Compound	Space group	Functional	Softest optical mode frequency at q = 0 (negative if unstable) [1/cm]
MgIr3	Imm2, no. 44	HSEsol	127.2
CaMoN2	P6_3/mmc, no. 194	HSE06	119.0